Relaxed structures from a DFT study of Zn on Ga's site at the Sb core of the 90° Shockley partial in GaSb (F-43m)

They can include metastable forms and reference structures, such as a clean host or a free molecule. Learned potentials proposed many of the starting structures, and made any amorphous part.

The defect in the dipole's cell (Ga287Sb288Zn), relaxed in r2SCAN:
576
Lattice="21.2393 -21.3152 0.0118 23.7565 21.3152 -0.032 0 0 17.3492" pbc="T T T"
Sb 22.112 -18.206 0.013
Ga 24.59 -17.308 0.012
Sb 24.482 -14.651 0.008
Sb 16.963 -14.644 0.009
Ga 19.471 -13.753 0.013
Ga 26.95 -13.717 0.003
Sb 11.881 -11.095 0.022
Sb 19.438 -11.089 0.009
Sb 26.918 -11.075 0
Ga 21.947 -10.207 0.006
Sb 29.432 -7.56 -0.006
Sb 21.983 -7.545 0.006
Ga 24.491 -6.655 0.002
Ga 31.924 -6.69 0.014
Ga 9.307 -6.619 0.017
Ga 16.982 -6.645 0
Sb 9.215 -3.953 0.019
Sb 24.614 -3.993 0.001
Sb 31.986 -4.04 0.013
Ga 4.149 -3.101 0.019
Ga 19.656 -3.107 0
Ga 27.126 -3.094 -0.009
Sb 20.013 -0.459 0
Ga 1.226 0.45 0.034
Sb 38.326 3.045 -0.008
Sb 22.859 3.104 -0.004
Sb 15.52 3.232 -0.001
Ga 33.089 3.922 0.043
Ga 25.385 4.009 -0.007
Ga 40.818 4.007 -0.012
Ga 17.998 4.054 0
Sb 33.093 6.613 0.028
Sb 18.07 6.687 0.005
Sb 25.505 6.668 -0.003
Ga 28.029 7.546 0
Ga 35.624 7.523 -0.008
Ga 20.555 7.564 -0.004
Sb 13.124 10.182 -0.017
Sb 20.578 10.21 0.002
Sb 28.067 10.212 -0.002
Ga 15.609 11.049 0.024
Ga 23.065 11.108 -0.007
Ga 30.584 11.1 0.012
Sb 23.025 13.765 -0.01
Sb 30.557 13.771 -0.004
Ga 18.055 14.573 -0.014
Ga 25.517 14.657 -0.011
Sb 25.409 17.316 -0.018
Ga 20.399 18.181 -0.016
Sb 3.77 -0.445 0.099
Ga 8.598 0.432 0.079
Sb 15.581 13.684 0.064
Ga 34.482 -3.211 0.197
Ga 14.95 0.673 0.338
Sb 35.013 -0.637 0.68
Ga 12.659 0.661 1.339
Sb 37.631 -0.665 1.918
Sb 13.229 -3.859 2.003
Sb 11.877 3.152 2.024
Sb 30.625 -11.099 2.144
Ga 13.174 -6.549 2.095
Ga 15.858 -3.045 2.141
Sb 31.118 -0.496 2.115
Sb 23.733 -0.444 2.148
Ga 26.286 0.458 2.085
Ga 42.51 0.469 2.139
Sb 26.642 3.106 2.15
Ga 7.029 4.055 2.122
Ga 14.289 4.144 2.133
Ga 9.415 7.589 2.098
Ga 24.121 18.194 2.149
Sb 18.376 -18.195 2.175
Ga 20.866 -17.295 2.181
Sb 20.744 -14.641 2.177
Sb 28.185 -14.621 2.153
Ga 15.648 -13.8 2.178
Ga 23.237 -13.756 2.173
Sb 15.647 -11.109 2.171
Sb 23.197 -11.099 2.17
Ga 33.126 -10.285 2.159
Ga 10.624 -10.162 2.193
Ga 18.17 -10.209 2.18
Ga 25.686 -10.202 2.171
Sb 33.116 -7.66 2.163
Sb 25.715 -7.55 2.169
Sb 10.636 -7.463 2.181
Sb 18.21 -7.534 2.186
Ga 20.738 -6.658 2.177
Ga 28.21 -6.671 2.159
Sb 5.456 -3.966 2.196
Sb 20.867 -3.993 2.183
Sb 28.308 -4.016 2.159
Ga 38.004 -3.277 2.17
Ga 30.803 -3.151 2.179
Ga 23.394 -3.094 2.166
Ga 7.965 -3.021 2.231
Sb 16.412 -0.429 2.243
Ga 18.904 0.447 2.2
Ga 5.081 0.459 2.25
Sb 4.591 3.102 2.17
Sb 19.152 3.103 2.171
Ga 36.918 3.844 2.159
Ga 21.649 4 2.167
Ga 29.216 3.963 2.152
Sb 29.299 6.641 2.161
Sb 36.879 6.56 2.153
Sb 21.767 6.656 2.166
Sb 14.352 6.755 2.169
Ga 31.842 7.512 2.205
Ga 16.849 7.559 2.174
Ga 24.266 7.561 2.165
Sb 16.855 10.192 2.188
Sb 24.308 10.221 2.165
Sb 31.868 10.207 2.181
Ga 19.333 11.084 2.171
Ga 26.813 11.116 2.164
Sb 19.292 13.73 2.169
Sb 26.79 13.78 2.161
Ga 21.765 14.635 2.161
Ga 29.298 14.684 2.168
Sb 21.652 17.289 2.15
Sb 23.774 20.854 2.16
Ga 35.592 -6.812 2.277
Sb 34.276 2.999 2.281
Sb 35.559 -4.187 2.373
Sb 7.672 -0.357 2.415
Ga 33.58 0.411 2.613
Sb 12.67 -0.378 3.871
Ga 12.078 -2.975 4.226
Sb 41.226 -0.465 4.247
Ga 29.879 0.445 4.231
Ga 38.647 0.442 4.193
Ga 10.672 4.105 4.223
Sb 22.12 -18.202 4.349
Sb 16.963 -14.654 4.342
Sb 24.475 -14.654 4.343
Ga 19.473 -13.763 4.343
Ga 26.954 -13.767 4.337
Sb 19.442 -11.1 4.341
Sb 26.903 -11.121 4.335
Ga 29.387 -10.252 4.319
Ga 14.391 -10.161 4.329
Ga 21.95 -10.216 4.339
Sb 21.987 -7.556 4.338
Sb 29.381 -7.62 4.328
Sb 14.41 -7.465 4.303
Ga 31.883 -6.847 4.331
Ga 24.49 -6.657 4.334
Sb 31.881 -4.231 4.328
Sb 24.611 -4 4.33
Ga 19.621 -3.085 4.347
Ga 27.117 -3.107 4.324
Sb 27.388 -0.452 4.298
Ga 1.247 0.46 4.33
Sb 15.439 3.101 4.277
Sb 22.872 3.104 4.331
Sb 38.31 3.089 4.315
Sb 8.202 3.226 4.324
Ga 17.926 3.983 4.333
Ga 25.4 4.005 4.32
Ga 40.832 3.999 4.306
Sb 18.038 6.638 4.341
Sb 10.654 6.734 4.253
Sb 25.519 6.67 4.327
Ga 20.528 7.53 4.333
Ga 35.628 7.503 4.332
Ga 13.128 7.598 4.337
Ga 28.044 7.56 4.324
Sb 13.118 10.221 4.34
Sb 20.564 10.182 4.334
Sb 28.091 10.235 4.327
Ga 23.05 11.092 4.334
Ga 30.613 11.148 4.338
Sb 23.014 13.749 4.33
Sb 30.622 13.837 4.33
Ga 18.056 14.592 4.349
Ga 25.504 14.642 4.326
Sb 25.387 17.299 4.319
Ga 20.409 18.198 4.315
Ga 24.597 -17.304 4.351
Sb 11.881 -11.109 4.354
Ga 16.956 -6.608 4.352
Ga 9.39 -6.499 4.358
Sb 39.218 -4.077 4.363
Sb 17.047 -3.935 4.362
Sb 9.414 -3.787 4.359
Ga 4.116 -3.115 4.352
Sb 3.756 -0.455 4.353
Sb 19.99 -0.438 4.421
Ga 15.155 0.429 4.391
Ga 22.541 0.453 4.354
Sb 30.439 3.063 4.354
Sb 33.091 6.593 4.404
Ga 15.621 11.029 4.367
Sb 15.604 13.654 4.407
Ga 34.294 -3.289 4.54
Ga 33.064 3.893 4.458
Ga 8.788 0.66 4.686
Sb 33.796 -0.698 5.078
Ga 11.071 0.649 5.692
Sb 31.142 -0.672 6.261
Sb 37.666 -0.507 6.433
Ga 42.489 0.454 6.419
Sb 11.821 3.139 6.372
Ga 9.426 7.574 6.442
Sb 18.352 -18.206 6.513
Ga 20.849 -17.309 6.517
Sb 20.732 -14.651 6.517
Sb 28.184 -14.612 6.521
Ga 23.228 -13.768 6.515
Ga 15.698 -13.747 6.51
Sb 15.671 -11.074 6.494
Sb 23.185 -11.111 6.512
Sb 30.629 -11.104 6.486
Ga 33.117 -10.252 6.521
Ga 10.624 -10.17 6.523
Ga 18.191 -10.198 6.508
Ga 25.675 -10.22 6.502
Sb 25.695 -7.571 6.505
Sb 33.109 -7.626 6.529
Sb 10.635 -7.472 6.523
Sb 18.228 -7.534 6.502
Ga 20.751 -6.658 6.505
Ga 28.189 -6.711 6.5
Ga 13.169 -6.554 6.492
Sb 28.253 -4.068 6.502
Sb 5.43 -3.998 6.51
Sb 20.879 -3.999 6.5
Sb 13.218 -3.861 6.481
Ga 30.743 -3.274 6.479
Ga 37.961 -3.173 6.509
Ga 23.406 -3.1 6.5
Ga 7.927 -3.048 6.507
Sb 23.752 -0.452 6.511
Ga 26.26 0.477 6.488
Sb 4.59 3.117 6.51
Sb 19.128 3.091 6.506
Sb 26.621 3.121 6.501
Ga 14.306 4.003 6.462
Ga 21.64 3.986 6.496
Ga 29.174 4.003 6.493
Ga 37.038 3.981 6.525
Ga 7.04 4.068 6.52
Sb 21.761 6.647 6.501
Sb 14.331 6.652 6.484
Sb 29.284 6.669 6.504
Sb 36.946 6.652 6.502
Ga 16.819 7.522 6.511
Ga 24.264 7.545 6.495
Ga 31.822 7.543 6.541
Sb 16.845 10.163 6.533
Sb 24.305 10.207 6.498
Sb 31.861 10.226 6.515
Ga 19.329 11.055 6.503
Ga 26.81 11.096 6.496
Sb 19.301 13.701 6.501
Sb 26.778 13.76 6.492
Ga 21.765 14.642 6.497
Ga 29.283 14.657 6.491
Sb 21.656 17.301 6.488
Ga 24.128 18.206 6.488
Sb 23.799 20.869 6.465
Ga 35.598 -6.805 6.581
Sb 35.566 -4.176 6.649
Ga 15.811 -3.007 6.554
Sb 7.336 -0.432 6.613
Ga 4.856 0.455 6.557
Ga 18.677 0.45 6.58
Sb 34.517 3.058 6.636
Sb 16.073 -0.347 6.737
Ga 35.238 0.483 6.954
Sb 11.069 -0.411 8.204
Ga 30.132 0.448 8.542
Sb 14.444 -7.516 8.639
Ga 11.716 -3.004 8.552
Sb 27.546 -0.456 8.592
Sb 41.384 -0.468 8.626
Ga 38.896 0.428 8.56
Sb 30.474 3.091 8.635
Ga 10.687 4.086 8.559
Sb 10.645 6.713 8.609
Ga 13.132 7.553 8.649
Sb 22.113 -18.206 8.689
Ga 24.59 -17.308 8.687
Sb 24.482 -14.651 8.683
Sb 16.966 -14.641 8.686
Ga 19.475 -13.752 8.688
Ga 26.95 -13.718 8.677
Sb 11.88 -11.099 8.696
Sb 19.439 -11.088 8.684
Sb 26.917 -11.076 8.674
Ga 14.403 -10.195 8.669
Ga 21.948 -10.206 8.68
Ga 29.41 -10.209 8.655
Sb 29.427 -7.564 8.669
Sb 21.982 -7.545 8.681
Ga 24.489 -6.656 8.676
Ga 31.92 -6.7 8.691
Ga 9.307 -6.619 8.691
Ga 16.982 -6.646 8.675
Sb 31.968 -4.05 8.691
Sb 39.205 -4.103 8.656
Sb 9.215 -3.953 8.693
Sb 17.105 -3.984 8.669
Sb 24.61 -3.995 8.676
Ga 4.15 -3.101 8.693
Ga 19.656 -3.108 8.674
Ga 27.121 -3.098 8.668
Sb 20.011 -0.46 8.674
Ga 1.23 0.451 8.707
Ga 22.525 0.456 8.656
Sb 8.265 3.11 8.659
Sb 22.858 3.104 8.67
Sb 38.342 3.057 8.684
Sb 15.52 3.232 8.674
Ga 25.383 4.01 8.669
Ga 40.837 4.013 8.667
Ga 17.998 4.054 8.675
Sb 33.096 6.602 8.698
Sb 18.07 6.687 8.681
Sb 25.504 6.668 8.671
Ga 28.027 7.547 8.675
Ga 35.627 7.517 8.672
Ga 20.555 7.562 8.671
Sb 13.124 10.181 8.658
Sb 20.579 10.209 8.676
Sb 28.066 10.213 8.672
Ga 15.61 11.044 8.7
Ga 23.065 11.107 8.667
Ga 30.583 11.102 8.685
Sb 15.583 13.679 8.743
Sb 23.026 13.764 8.665
Sb 30.557 13.772 8.669
Ga 18.055 14.572 8.66
Ga 25.519 14.656 8.663
Sb 25.411 17.315 8.656
Ga 20.401 18.181 8.659
Sb 3.772 -0.445 8.773
Ga 8.598 0.432 8.754
Ga 33.079 3.904 8.752
Ga 34.471 -3.261 8.866
Ga 14.95 0.673 9.012
Sb 34.986 -0.681 9.379
Ga 12.66 0.661 10.013
Sb 37.625 -0.657 10.608
Sb 13.229 -3.859 10.678
Sb 11.877 3.152 10.699
Sb 28.185 -14.621 10.828
Ga 23.237 -13.756 10.848
Sb 15.647 -11.109 10.847
Sb 23.196 -11.1 10.845
Sb 30.625 -11.099 10.82
Ga 33.126 -10.286 10.834
Ga 25.686 -10.203 10.846
Sb 33.114 -7.662 10.84
Sb 25.713 -7.551 10.843
Ga 28.208 -6.673 10.835
Ga 13.174 -6.549 10.769
Sb 28.304 -4.017 10.835
Ga 38 -3.274 10.845
Ga 23.393 -3.094 10.842
Ga 15.858 -3.045 10.816
Sb 31.102 -0.498 10.787
Sb 23.728 -0.444 10.824
Ga 26.279 0.46 10.766
Ga 42.514 0.469 10.813
Sb 4.59 3.102 10.845
Sb 19.152 3.102 10.846
Sb 26.64 3.107 10.824
Ga 21.649 3.999 10.842
Ga 29.214 3.966 10.837
Ga 7.028 4.055 10.796
Ga 14.289 4.145 10.808
Sb 29.298 6.643 10.835
Sb 36.879 6.559 10.835
Sb 21.768 6.656 10.841
Sb 14.352 6.755 10.844
Ga 9.415 7.588 10.774
Ga 16.849 7.559 10.85
Ga 24.266 7.561 10.84
Sb 24.308 10.221 10.84
Sb 31.868 10.207 10.85
Ga 19.334 11.084 10.844
Ga 26.813 11.115 10.839
Sb 19.292 13.729 10.843
Sb 26.79 13.78 10.836
Ga 21.766 14.634 10.834
Ga 29.298 14.684 10.842
Sb 21.654 17.288 10.825
Ga 24.122 18.194 10.822
Sb 23.777 20.853 10.83
Sb 18.378 -18.195 10.857
Ga 20.867 -17.295 10.859
Sb 20.744 -14.641 10.853
Ga 15.648 -13.8 10.857
Ga 10.624 -10.161 10.868
Ga 18.17 -10.209 10.855
Sb 10.636 -7.463 10.854
Sb 18.21 -7.535 10.861
Ga 20.738 -6.658 10.852
Sb 5.457 -3.966 10.87
Sb 20.866 -3.994 10.858
Ga 30.798 -3.154 10.865
Ga 7.966 -3.021 10.905
Sb 16.413 -0.429 10.918
Ga 18.905 0.446 10.876
Ga 5.082 0.459 10.924
Ga 36.921 3.842 10.851
Ga 31.842 7.512 10.878
Sb 16.855 10.192 10.865
Ga 35.589 -6.812 10.952
Sb 34.277 2.996 10.975
Sb 35.556 -4.185 11.058
Sb 7.672 -0.357 11.089
Ga 33.548 0.415 11.313
Sb 12.67 -0.378 12.546
Ga 12.078 -2.975 12.9
Sb 41.233 -0.468 12.915
Ga 29.878 0.449 12.912
Ga 38.655 0.429 12.916
Ga 10.673 4.105 12.898
Sb 10.654 6.734 12.928
Sb 22.12 -18.203 13.026
Ga 24.597 -17.304 13.026
Sb 16.961 -14.656 13.02
Sb 24.474 -14.655 13.018
Ga 19.471 -13.764 13.019
Ga 26.954 -13.768 13.012
Sb 11.881 -11.106 13.028
Sb 19.442 -11.101 13.017
Sb 26.903 -11.121 13.01
Ga 29.386 -10.253 12.995
Ga 14.391 -10.159 13.004
Ga 21.949 -10.216 13.014
Sb 21.987 -7.556 13.013
Sb 29.38 -7.621 13.003
Sb 14.411 -7.464 12.977
Ga 31.88 -6.846 13.008
Ga 24.49 -6.656 13.01
Ga 16.956 -6.607 13.027
Ga 9.39 -6.499 13.032
Sb 31.887 -4.233 13.005
Sb 39.217 -4.079 13.036
Sb 24.612 -4 13.005
Sb 17.047 -3.934 13.037
Sb 9.414 -3.787 13.034
Ga 4.116 -3.115 13.026
Ga 19.621 -3.085 13.023
Ga 27.118 -3.106 13.001
Sb 3.756 -0.456 13.027
Sb 27.388 -0.451 12.973
Ga 1.246 0.459 13.003
Ga 22.542 0.453 13.033
Sb 15.439 3.101 12.952
Sb 22.873 3.105 13.007
Sb 30.447 3.067 13.028
Sb 38.301 3.079 13.009
Sb 8.202 3.226 12.999
Ga 17.926 3.983 13.008
Ga 25.4 4.005 12.997
Ga 40.819 3.995 12.985
Sb 18.039 6.638 13.016
Sb 25.52 6.67 13.001
Ga 20.529 7.53 13.008
Ga 35.625 7.507 13.012
Ga 13.128 7.599 13.011
Ga 28.045 7.561 13.001
Sb 13.118 10.221 13.016
Sb 20.564 10.183 13.008
Sb 28.092 10.235 13.002
Ga 15.62 11.035 13.042
Ga 23.05 11.092 13.008
Ga 30.614 11.147 13.011
Sb 23.013 13.749 13.005
Sb 30.622 13.836 13.003
Ga 18.055 14.593 13.019
Ga 25.504 14.642 13.001
Sb 25.386 17.299 12.994
Ga 20.408 18.196 12.988
Sb 19.992 -0.438 13.097
Ga 15.155 0.429 13.066
Sb 33.087 6.602 13.072
Sb 15.6 13.662 13.086
Ga 34.284 -3.25 13.212
Ga 33.075 3.91 13.162
Ga 8.787 0.659 13.361
Sb 33.848 -0.669 13.761
Ga 11.071 0.649 14.367
Sb 31.172 -0.673 14.916
Sb 11.821 3.138 15.047
Sb 37.623 -0.523 15.112
Ga 42.488 0.45 15.094
Ga 14.306 4.003 15.137
Ga 9.426 7.575 15.117
Sb 23.799 20.869 15.139
Sb 18.348 -18.209 15.189
Ga 20.845 -17.311 15.192
Sb 20.731 -14.653 15.192
Sb 28.184 -14.612 15.196
Ga 23.227 -13.769 15.19
Ga 15.692 -13.744 15.185
Sb 15.671 -11.072 15.169
Sb 23.185 -11.111 15.187
Sb 30.63 -11.103 15.161
Ga 10.624 -10.168 15.197
Ga 18.19 -10.196 15.182
Ga 25.675 -10.22 15.177
Ga 33.118 -10.248 15.196
Sb 25.696 -7.57 15.18
Sb 33.111 -7.623 15.203
Sb 10.635 -7.471 15.197
Sb 18.229 -7.533 15.177
Ga 20.752 -6.657 15.18
Ga 28.19 -6.709 15.175
Ga 13.169 -6.553 15.167
Sb 28.26 -4.066 15.176
Sb 5.429 -3.999 15.185
Sb 20.88 -3.998 15.175
Sb 13.218 -3.86 15.155
Ga 30.75 -3.267 15.153
Ga 37.971 -3.156 15.18
Ga 23.408 -3.099 15.176
Ga 7.926 -3.048 15.182
Ga 15.811 -3.006 15.229
Sb 23.758 -0.452 15.188
Ga 4.855 0.455 15.233
Ga 26.268 0.476 15.168
Sb 4.591 3.116 15.185
Sb 19.128 3.091 15.181
Sb 26.623 3.12 15.175
Ga 21.64 3.986 15.171
Ga 29.177 4 15.168
Ga 36.983 3.978 15.2
Ga 7.04 4.068 15.195
Sb 21.762 6.648 15.176
Sb 14.331 6.653 15.159
Sb 29.286 6.667 15.178
Sb 36.944 6.652 15.177
Ga 16.818 7.524 15.185
Ga 24.266 7.545 15.17
Ga 31.823 7.547 15.215
Sb 16.844 10.165 15.207
Sb 24.305 10.207 15.173
Sb 31.86 10.229 15.189
Ga 19.328 11.057 15.177
Ga 26.811 11.096 15.171
Sb 19.299 13.702 15.175
Sb 26.778 13.76 15.168
Ga 21.763 14.642 15.171
Ga 29.283 14.655 15.166
Sb 21.655 17.3 15.163
Ga 24.127 18.206 15.163
Ga 35.594 -6.779 15.256
Sb 35.565 -4.152 15.322
Sb 7.335 -0.432 15.288
Ga 18.677 0.45 15.255
Sb 34.485 3.028 15.302
Sb 16.074 -0.347 15.412
Zn 35.244 0.518 15.635
Sb 11.068 -0.411 16.878
Ga 11.716 -3.004 17.227
Ga 30.163 0.444 17.197
Ga 38.894 0.412 17.204
Ga 10.687 4.086 17.233
Ga 14.402 -10.193 17.343
Ga 29.411 -10.205 17.329
Sb 14.445 -7.514 17.314
Sb 39.204 -4.106 17.327
Sb 17.106 -3.983 17.343
Sb 27.566 -0.454 17.267
Sb 41.385 -0.47 17.302
Ga 22.527 0.456 17.331
Sb 8.266 3.11 17.334
Sb 30.484 3.092 17.307
Sb 10.646 6.713 17.284
Ga 13.132 7.554 17.324
